DFT results

1. La3Au3AsP2H3 (R3): r²SCAN theoretical smallest direct gap 0.689 eV
2. V2TiSi2C5 (P3m1): PBEsol volume 11.2 Å³/atom